DFT results

Q: What does r2SCAN+rVV10 give for an F atom (in C2HF3O2; bonded to C; one of 3 alike) of reacted CF3COOH (turned into C3H4F3O2 (with CH3 from the slab, on Si)) on low-cristobalite SiO2 (101) facet carrying trimethylsilyloxy groups at 2.4/nm² and OH at 2.4/nm² (surface coverage 0.61 nm⁻²) (remark: one of several forms of this termination; other products may be lower)?
A: The bond length F-C is 1.34 Å and the height above the adsorbate-free surface's top heavy atom is 0.8 Å.